First-principles data

Task: estimate the r2SCAN+rVV10 result for the polar o-phase of ZrO2 (space group Pca2_1) doped with V at 12.5% of cation sites and charge-balanced by vacancies on 3.12% of cation sites (no applied stress, Zr27V4O64 quasirandom supercell (one configuration), homogeneous reversal via polar-spacer layer interchange) (remark: this method missed its lab check; real films switch at far lower fields).
Answer: intrinsic switching field from the maximum slope of the energy path, forward 8.7 MV/cm and intrinsic coercive field from the maximum slope of the switching path, backward 6.8 MV/cm

Task: estimate the B2GP-PLYP-D3(BJ)//ωB97X-D3(BJ) result for the gas-phase dissociation TaF4(OtBu) → TaF3(OtBu) + F (remark: not checked against measurements).
Answer: bond dissociation energy (BDE) at 0 K 6.13 eV

Q: What does DFT (PBEsol) give for CaCu5-type SrCu5 (remark: not checked against measurements)?
A: The Sharvin conductance per unit area through the (0001) plane is 0.851 ×10¹⁵ S/m², the Sharvin conductance per unit area through the (10-10) plane is 0.608 ×10¹⁵ S/m², the Sharvin conductance per unit area through the (11-20) plane is 0.636 ×10¹⁵ S/m², the Sharvin conductance per unit area through the (10-11) plane is 0.824 ×10¹⁵ S/m² and the orientation-averaged ballistic conductance per unit area is 0.737 ×10¹⁵ S/m².

Task: estimate the r2SCAN meta-GGA result for an O atom (bonded to 1 Ga and 3 Zn; 3.45 Å from the defect) at interstitial H (charge -1; as a hydroxyl; nearest metals Ga at 2.4 Å, Zn at 2.4 Å, Zn at 2.6 Å, Zn at 2.7 Å and Zn at 2.9 Å) in amorphous InGaZnO_x (In/Ga/Zn molar ratio 2/1/2) (remark: such values missed their lab check; a learned potential made the glass; metals trap two of the electrons, and in HSE06 such forms are almost never as stable as charge +1; includes a lasting rearrangement of the glass).
Answer: C_Q (e²qQ/h) of ¹⁷O -2.95 MHz and electric-field-gradient (EFG) asymmetry η 0.23

Q: What does scalar-relativistic CCSD(T) give for a free pair of neutral nitrogen atoms (lowest electronic state found, relative to the separated-atom limit) (remark: not checked against measurements)?
A: The interatomic potential at 0.05 Å is 10183.5 eV, the interatomic potential at 0.07 Å is 6527.0 eV, the interatomic potential at 0.1 Å is 3924.9 eV, the interatomic potential at 0.125 Å is 2771.0 eV, the interatomic potential at 0.15 Å is 2036.6 eV and the interatomic potential at 0.2 Å is 1193.9 eV.

Task: estimate the r2SCAN meta-GGA result for a Ta atom occupying a Pb lattice site in tetragonal PbTiO3.
Answer: net atomic charge of Ta from Bader analysis, defect charge state +3 3.08 e

Task: estimate the r2SCAN + T-matrix and Boltzmann transport result for a P atom occupying a Ga lattice site in ZnInGaO4 (R3m, rhombohedral) (ordered host, defect charge +2, defect density 1E20/cm³, carrier scattering of phonons omitted, direction-averaged) (remark: this method missed its lab check on dopants that give free carriers; the defect's scattering is probably a little low; the real, disordered material conducts heat much less well; probably a little high, from the phonon mesh).
Answer: relative lowering of the 300 K lattice thermal conductivity 15 % and added lattice thermal resistivity Δ(1/κL) at 300 K 6.9 m K/kW

Q: What does r2SCAN meta-GGA give for a freestanding 0.68 nm thick membrane with (100) surface orientation, made of Mo3Al (Pm-3n, cubic) (5 atomic planes, Al/Mo termination top and bottom) (remark: not checked against measurements; magnetic here, unlike the bulk, perhaps spuriously)?
A: The formation energy per atom relative to the bulk compound at 0 K (chemical potential of excess atoms taken from aluminum metal) is 0.757 eV per atom and the nominal-area surface energy γ (0 K, excess atoms at the chemical potential of bulk Al metal) is 2.72 J/m^2.

Q: What does r2SCAN meta-GGA give for H_i defect in amorphous In-Ga-Zn oxide, cation ratio In:Ga:Zn = 2:2:1 (realization no. 5 of the 168-atom cell, electron chemical potential at the CBM, atomic reference ½H2) (remark: a learned potential made the glass; not checked against measurements)?
A: The minimum formation energy among the sites for charge +1 is -1.37 eV and the formation energy E_f at the most favorable site for charge -1, with the -1 state restricted to the hydride is 0.59 eV.

Task: estimate the PBEsol on rescaled r2SCAN geometries result for an interstitial S atom in Pd (Fm-3m, cubic) (P_H2S = P_H2 = 1 bar, solid solution only, compounds not considered) (remark: not checked against measurements; run without spin, though r2SCAN would give the crystal moments).
Answer: log10 of the equilibrium concentration of dissolved S in atoms per host atom at 100 °C -8.1, log10 of the equilibrium concentration of dissolved S in atoms per host atom at 400 °C -5.8 and log10 of the equilibrium concentration of dissolved S in atoms per host atom at 800 °C -4.6

Task: estimate the RPBE//rev-vdW-DF2 result for Zn(C2H5)F adsorbed on Rh(111) (remark: the same calculation in rev-vdW-DF2 missed its lab check; some starts fell apart, so it may be short-lived).
Answer: adsorption energy (negative values indicate binding) -0.32 eV and ΔEf [Zn(s), CH4(g), HF(g), H2(g) reference] 1.34 eV

Task: estimate the DD-PBE0 on r2SCAN+rVV10 geometries result for an anatase TiO2/GeO2 (100) superlattice (period: 1 + 1 cation planes, stress: zero, space group: P21/m) (remark: not checked against measurements).
Answer: calculated band gap 3.93 eV

Task: estimate the DFT (PBEsol) result for Sm-doped tetragonal (P42/nmc) Hf0.5Zr0.5O2 with Sm on 6.25% of cation sites and compensating vacancies on 1.56% of O sites (fully relaxed Hf15Zr15Sm2O63 supercell, one special quasi-random structure) (remark: not checked against measurements; the tetragonal cell is distorted, and is tetragonal only on average).
Answer: ⟨ε∞⟩ 5.30

Task: estimate the rev-vdW-DF2 result for the reaction MoO2Cl2* + Al* → MoO2Cl* + AlCl* on Mo(321) (remark: this method puts whole depositions too far uphill).
Answer: reaction energy at infinite separation of the adsorbed species -0.20 eV

Q: What does r2SCAN+rVV10//rev-vdW-DF2 give for SiBr2Cl2* dissociation to SiBr2Cl* and Cl* on Mo/Si-terminated t-MoSi2(110) (remark: the same calculation in rev-vdW-DF2 missed its lab check; the barrier may be too low, as DFT didn't follow the whole path)?
A: The activation barrier relative to the adsorbed reactant is 0.37 eV and the ETS − E(gas-phase reactant) is -1.74 eV.

Task: estimate the r2SCAN on r2SCAN+rVV10 geometries result for a C atom (in C11H20O2; bonded to 2 C and O) of reacted 2,2,6,6-tetramethyl-3,5-heptanedione (enol) (turned into C12H23O2 (with CH3 from the slab, on Si)) on amorphous SiO2 with a surface Si-CH3 density of 4.1 nm⁻² (surface coverage 0.34 nm⁻²) (remark: one small patch, and a learned potential made the glass; other products may be lower).
Answer: ground-state q_Bader(C) 0.47 e, Bader atomic charge q(C) in the core-hole final state, hole charge counted -0.61 e and adsorbate Bader electron gain in the core-hole state (overstates charge transfer) 0.17

Q: What does r2SCAN meta-GGA give for wurtzite AlN with Sc on 33.3% of the cation sites ((0001) film at -2% biaxial strain, one quasi-random Al32Sc16N48 cell) (remark: not checked against measurements)?
A: The static dielectric constant perpendicular to c at fixed strain is 9.26 and the c-axis static dielectric constant, strain-clamped is 11.63.

Task: estimate the rev-vdW-DF2 result for H2O on the (111) surface of nickel.
Answer: nearest-neighbour O_ads–Ni_surf distance 2.13 Å and O–H bond length in the adsorbate 0.98 Å

Task: estimate the DFT (PBEsol) result for Ag on Al's site in B2 RuAl (Pm-3m) (remark: not checked against measurements).
Answer: change in defect formation energy at -1.5% volumetric strain under hydrostatic deformation 83 meV, change in defect formation energy at +1.5% volumetric strain under hydrostatic deformation -79 meV, E_f(ε) − E_f(0) for biaxial strain ε = -2% in the (001) plane 102 meV, E_f(ε) − E_f(0) for biaxial strain ε = +2% in the (001) plane -123 meV, change in defect formation energy at -1% strain under uniaxial stress along [100] 18 meV and change in defect formation energy at +1% strain under uniaxial stress along [100] -21 meV

Task: estimate the DFT (PBEsol) result for Lu7Te (Cmcm, orthorhombic) (r2SCAN-relaxed structure, a < b < c) (remark: a lower, magnetic state may exist).
Answer: ⟨vF⟩ 2.20 ×10⁵ m/s

Task: estimate the scalar-relativistic LDA result for an isolated neutral Al–Hf atom pair (lowest-lying state found, central collision (b = 0), energy in the centre-of-mass frame) (remark: not checked against measurements).
Answer: internuclear separation at closest approach for E = 300 eV 0.771 Å, internuclear separation at closest approach for E = 1000 eV 0.546 Å and internuclear separation at closest approach for E = 3000 eV 0.3792 Å

Q: What does r2SCAN+rVV10 give for wz-AlN:Zn,Ta with 33.3% Zn and 16.7% Ta as percentages of all cation sites (stress-free, single Al24Zn16Ta8N48 special quasirandom structure, lowest-barrier path found without constraints for polarization reversal in 48 formula units) (remark: not checked against measurements)?
A: The polarisation switching barrier is 44.5 meV per formula unit.

Task: estimate the BEEF-vdW on rescaled rev-vdW-DF2 geometries result for Ti in place of one Si atom 1.9 Å below the Co/Si-terminated CoSi2(110) surface (remark: the same calculation in rev-vdW-DF2 missed its lab check on pure metals).
Answer: E_sub (Ti replacing Si, solid Ti and Si as references) -0.33 eV and energy of segregation from the corresponding site 3.8 Å deep to this site (negative if favorable) -0.08 eV

Task: estimate the ωB97M-V without VV10//ωB97X-D3(BJ) result for gaseous CoS (name: cobalt monosulfide).
Answer: dipole moment μ 5.29 D